1. amorphous InGaZnO4 (cooled at 270 K/ps), Ga atom (bonded to 5 O; 3.61 Å from the defect) at interstitial H (charge +1; as a hydroxyl; nearest metals Ga at 2.5 Å, In at 2.7 Å, Zn at 3.0 Å, In at 3.2 Å and Ga at 3.6 Å): r2SCAN (remark: such values missed their lab check; a learned potential made the glass; the sign means little, as η is near 1) ⁷¹Ga quadrupole coupling C_Q (eQV_zz/h) 7.4 MHz, EFG asymmetry parameter η 0.97